First-principles data

Calculations on the Hg2STe(11-20) surface (#156) (6.6 Å film) with PBEsol yield a surface energy of 0.14 J/m2. Calculations on BaCaTi2O6 (#123) with rigid-ion Morse (force field) yield a mean atomic volume of 12.1 Å^3/atom. Calculations on TaMo4 (#87) with LDA yield a DOS near EF (about ±0.4 eV) of 0.515 states/eV per atom. Calculations on the TiTaN(100) surface (#65) (14.0 Å film) with PBEsol yield a DOS near EF (about ±0.2 eV) of 0.683 states/eV per atom. Calculations on Ga4AlAs5 (#160) with PBE yield a CBM effective mass of 0.02 m_e. Calculations on zinc-blende GaSb (F-43m) with PBE+D3(BJ) yield a mean atomic volume of 28.7 Å^3/atom. Calculations on Mo4S2AsTe5 (#156) (far pair) with PET-OMat-S (machine-learned potential) (remark: doubtful: it includes the strain energy of another functional's geometry) yield a defect pairing energy (negative when pairing is favourable) of 0.102 eV. With rSCAN, we obtain for the (010) surface of Ga2Al3 (Immm) (4.1 Å film) a DOS near EF (about ±0.2 eV) of 0.550 states/eV per atom.